Simulation summary

| formula | case | method | remark | result |
|---|---|---|---|---|
| a-SiO2 (4.1 OH/nm²) | reaction Ru(tmm)(CO)3 → Ru(tmm)(CO)2* + CO (Ru(tmm)(CO)3 = tricarbonyl(trimethylenemethane)ruthenium) at a full inhibitor layer of CF3COOH (bound by CF3COOH + OH* → C2O2F3* + H2O; 3.4 per nm²), 1.45 nm² surface unit cell | HSE06-D3(BJ)//r²SCAN+rVV10 | not checked against measurements; an unconfirmed saddle; one patch of a glass that a learned potential made; the slab has a lower form | energy of the transition state with respect to the separated reactants 1.80 eV; E_a from the adsorbed state 2.32 eV; change in transition-state energy due to the inhibitor (inhibited − uninhibited, most favorable site on each) 0.86 eV |
| O-terminated TiN(111) with 1 ML O on the sites of the next N layer and H on 1/3 of the O atoms | reaction O-H* + MoO2Br2 → O-MoO2Br* + HBr, 0.93 nm² surface unit cell | rev-vdW-DF2//r²SCAN+rVV10 | r2SCAN+rVV10 missed its lab check on barriers; the path was followed in a higher electronic state | energy of the transition state with respect to the separated reactants -0.08 eV |
| NH2/NH-terminated amorphous Si3N4 (4.3 NH2/nm², 4.3 NH/nm²) | reaction N-H* + MoCp2H2 → N-MoH(C5H5)2* + H2 (MoCp2H2 = bis(cyclopentadienyl)dihydridomolybdenum) at a full inhibitor layer of acetylacetone (enol) (bound by Hacac + NH2* → C5H7O2* + NH3; 3.4 per nm²), less one molecule per cell,, 1.16 nm² surface unit cell | rev-vdW-DF2//r²SCAN+rVV10 | not checked against measurements; a spectator ligand has slipped on or left its metal; an unconfirmed saddle; its edge-sharing tetrahedra may be unusually reactive; one patch of a glass that a learned potential made; the slab has a lower form | energy of the transition state with respect to the separated reactants 2.68 eV; E_a from the adsorbed state 3.35 eV; change in transition-state energy due to the inhibitor (inhibited − uninhibited, most favorable site on each) 0.85 eV |
| FSG (SiOF) with 7 at.% F (modeled as Si36F8O68) | reaction Si-F + H2 → Si-H + HF of one molecule with one Si-F bond, mean value for 3 representative bonds | rev-vdW-DF2 on r²SCAN+rVV10 geometries | barely checked against measurements; the glass is a bond-switching model; probably about 0.2 eV too low, to judge by coupled cluster on molecules | energy of the activated complex relative to the free gas and the bare glass 2.47 eV; activation energy relative to the molecule's lowest-energy state next to the bond 2.58 eV |
| bare Pt(111) | reaction [C6H15O3Si]* + Ru(tmm)(CO)3 → [C6H15O3Si]Ru(tmm)(CO)2* + CO (Ru(tmm)(CO)3 = tricarbonyl(trimethylenemethane)ruthenium) at a full inhibitor layer of trimethoxy(propyl)silane (bound by Si(nPr)(OMe)3 → SiC6H15O3* + ½ H2; 1.8 per nm²), 1.67 nm² cell | rev-vdW-DF2//r²SCAN+rVV10 | not checked against measurements; an unconfirmed saddle | energy of the transition state with respect to the separated reactants 1.36 eV; E_a from the adsorbed state 1.81 eV |
| amorphous-phase Hf2Si2O5N2 | reaction Si-N + NH3 → Si-NH2 + H-N of one molecule with one Si-N bond, at one 1.78 Å bond picked for a low transition state and for a low product, with the attacked Si bonded to 3 O and 1 N, and the leaving N to 3 Si at angles of 116° and 120° to the bond | r²SCAN+rVV10 | barely checked against measurements; a learned potential made the glass; probably about 0.2 eV too low, to judge by coupled cluster on molecules; the search is unsure in glasses with a metal | energy of the activated complex relative to the free gas and the bare glass 0.09 eV; activation energy relative to the molecule's lowest-energy state next to the bond 0.25 eV |
| bare W(110) | reaction MoCl5 → MoCl4* + Cl* at a full inhibitor layer of pentanenitrile (bound by BuCN → C5H8N* + ½ H2; 2.7 per nm²), 1.48 nm² cell | rev-vdW-DF2//r²SCAN+rVV10 | not checked against measurements; an unconfirmed saddle; the inhibitors move aside, over an unknown barrier | energy of the transition state with respect to the separated reactants -1.40 eV; E_a from the adsorbed state 0.14 eV; change in transition-state energy due to the inhibitor (inhibited − uninhibited, most favorable site on each) 4.73 eV |
| bare C54-TiSi2(001) | reaction Hf(OiPr)4 → Hf(OiPr)3* + OiPr* (with further changes of bonds; Hf(OiPr)4 = tetraisopropoxohafnium), 1.57 nm² cell | RPBE//r²SCAN+rVV10 | r2SCAN+rVV10 missed its lab check on barriers; a higher saddle may lie on the way; a lower path may exist; other bonds change too; the slab has a lower form | energy of the transition state with respect to the separated reactants 0.04 eV |
| amorphous-phase Al3O3N | reaction Al-N + H2O → Al-OH + H-N of one molecule with one Al-N bond, scissile bond 1.87 Å, one site picked for a low-lying TS, Al reaction center bound to 3 O and 1 N, departing N bound to 4 Al at 87°, 116° and 129° from the scissile bond | r²SCAN+rVV10 | barely checked against measurements; a learned potential made the glass; other bonds change too; probably about 0.2 eV too low, to judge by coupled cluster on molecules; the search is unsure in glasses with a metal; the attacked bond doesn't fully break | energy of the activated complex relative to the free gas and the bare glass 0.29 eV |
| a-HfO2 (6.7 OH/nm²) | reaction Hf(NMe2)4 → HfC8H24N4(H)* (in which the surface's O-H bond parts, with what it took from the surface in brackets; Hf(NMe2)4 = tetrakis(dimethylamido)hafnium) at a full inhibitor layer of trichloro(propyl)silane (bound by Si(nPr)Cl3 + H* → SiC3H7Cl2* + HCl; 2.5 per nm²), 1.19 nm² surface unit cell | optB88-vdW//r²SCAN+rVV10 | not checked against measurements; one patch of a glass that a learned potential made | energy of the transition state with respect to the separated reactants -0.68 eV; E_a from the adsorbed state 0.49 eV; change in transition-state energy due to the inhibitor (inhibited − uninhibited, most favorable site on each) 1.59 eV; reaction energy to the adsorbed products, relative to the separated reactants -0.98 eV |
| a-TiO2 (4.1 OH/nm²) | reaction O-[C4H12NSi]* + Hf(NMe2)4 → O-Hf(NMe2)3* + [C4H12NSi]NMe2* (Hf(NMe2)4 = tetrakis(dimethylamido)hafnium) at a full inhibitor layer of bis(dimethylamino)dimethylsilane (bound by SiMe2(NMe2)2 + H* → SiC4H12N* + C2H7N; 2.0 per nm²), 1.46 nm² surface unit cell | HSE06-D3(BJ)//r²SCAN+rVV10 | not checked against measurements; from a constrained structure, not a true saddle; one patch of a glass that a learned potential made; the true top may be higher | energy of the transition state with respect to the separated reactants 0.07 eV; E_a from the adsorbed state 1.08 eV |
| amorphous SiO_x (x = 1.5) in a supercell of composition Si44O66 | reaction Si-Si + NH3 → Si-NH2 + H-Si of one molecule with one Si-Si bond, lowest of all such bonds tested | PBE0-D3(BJ) on r²SCAN+rVV10 geometries | barely checked against measurements; the glass is a bond-switching model; probably about 0.2 eV too low, to judge by coupled cluster on molecules | energy of the activated complex relative to the free gas and the bare glass 1.05 eV |